Simulation summary

Pb4SnS4Te in R3m, (11-20) surface, 4.2 Å film | GGA-PBEsol | ionisation energy 4.64 eV
monoclinic Sr2GeO4 in P21/c, Se incorporated on the O sublattice (Se_O) (site 1 of 4), 1 in 16 | AM05 (remark: doubtful: it includes the strain energy of another functional's geometry) | substitutional energy 3.25 eV
(11-20)-oriented rhombohedral Sc4Pd2NiZn surface in R-3m, 9.2 Å film | HSE06 hybrid DFT (remark: doubtful: it includes the strain energy of another functional's geometry) | γ_surf 1.27 J/m^2
(110)-oriented tetragonal AuGeP2 surface in I-42d, 3.9 Å film | r2SCAN+SOC (remark: doubtful: it includes the strain energy of another functional's geometry) | γ_surf 0.65 J/m^2
TaMn2Co3 in Cmmm, (010) surface, 18.5 Å film | WC (remark: doubtful: it includes the strain energy of another functional's geometry) | γ_surf 2.72 J/m^2
BaMg3Ga2 in C2/m, (100) surface, 7.7 Å film | HSE06 hybrid DFT | average DOS within approximately ±0.2 eV of the Fermi level 0.483 states/eV per atom
monoclinic TaVIr2Ge2 in Pm | HSE06 hybrid DFT | calculated largest energy gap near the Fermi level 1.215 eV | calculated HOMO-LUMO energy gap ΔE_HL 1.215 eV
(010)-oriented monoclinic Sr2SnO2S2 surface in C2/m, 3.8 Å film | r2SCAN+D3(BJ) | calculated E_g (direct) 3.629 eV
monoclinic TiMo2S6 in Cm, Bi incorporated on the Mo sublattice (Bi_Mo) (site 2 of 2), 1 in 6 | r2SCAN+D3(BJ) | a-axis lattice constant 12.18 Å | cell parameter along the b axis 3.297 Å | c 9.736 Å | average distance from the impurity site to the 6 nearest atoms 2.676 Å | relative change in volume per atom 5.146 %
(110)-oriented Heusler VCo2Ga surface, 6.0 Å film | DFT-LDA | average DOS within approximately ±0.2 eV of the Fermi level 1.010 states/eV per atom
monoclinic LaAuS2 in Pc, Se incorporated on the S sublattice (Se_S) (next to 2 Au), 1 in 16 | TASK | calculated largest energy gap near the Fermi level 2.841 eV | calculated HOMO-LUMO energy gap ΔE_HL 2.841 eV
orthorhombic Mn2FePt2Ni7 in Cmmm, neutral vacancy on the Ni sublattice (V_Ni) (next to 4 Mn, 4 Ni and 4 Pt), 24-atom cell | GGA-PBEsol | average DOS within approximately ±0.4 eV of the Fermi level 0.964 states/eV per atom | spin polarization near the Fermi level -3.54 % | total magnetization of the cell 28.04 μ_B | largest local magnetic moment (spin contribution) 3.357 μ_B
(100)-oriented orthorhombic Ti2BN surface in Cmcm, 4.7 Å film | GGA-PBEsol | γ_surf 3.27 J/m^2
rhombohedral Ba3Sr3SnGeO2 in R-3m | OFR2 | E_f -1.50 eV atom⁻¹
(010)-oriented orthorhombic RuRhPtAl3 surface in Amm2, 8.3 Å film | r2SCAN meta-GGA | calculated E_g 0.00 eV
La2HfO5 in C2/c, Cl substituting for O (site 1 of 3), 10% Cl | r2SCAN meta-GGA | calculated largest energy gap near the Fermi level 2.481 eV | calculated HOMO-LUMO energy gap ΔE_HL 0.668 eV
trigonal YPt6B2 in P-31m, Cl incorporated on the B sublattice (Cl_B), 1 in 6 | r2SCAN meta-GGA | average DOS within approximately ±0.4 eV of the Fermi level 0.311 states/eV per atom
(001)-oriented monoclinic Li4SeO5 surface in C2/c, 7.8 Å film | HSE06 hybrid DFT | EA 1.71 eV
(10-10)-oriented hexagonal Zr3NiCu2Al3 surface in P-62m, 5.6 Å film | HSE06 hybrid DFT | average DOS within approximately ±0.2 eV of the Fermi level 0.623 states/eV per atom
tetragonal Hf2NbC3 in I4/mmm | LDA (VWN) | average DOS within approximately ±0.2 eV of the Fermi level 0.249 states/eV per atom
NaBaSrO6At in F-43m | GGA-PBEsol | elastic Debye temperature θ_D 271.4 K
monoclinic Cd4HgSeTe4 in Cm, neutral vacancy on the Cd sublattice (V_Cd) (next to 1 Se and 3 Te), 30-atom cell | HSE06 hybrid DFT | calculated largest energy gap near the Fermi level 1.065 eV | calculated HOMO-LUMO energy gap ΔE_HL 0.000 eV
(0001)-oriented hexagonal Ag3In surface in P63/mmc, 9.5 Å film | r2SCAN meta-GGA | γ_surf 0.77 J/m^2
triclinic YAg9Bi2 in P-1, neutral vacancy on the Bi sublattice (V_Bi), 36-atom cell | HSE06 hybrid DFT | average DOS within approximately ±0.4 eV of the Fermi level 0.354 states/eV per atom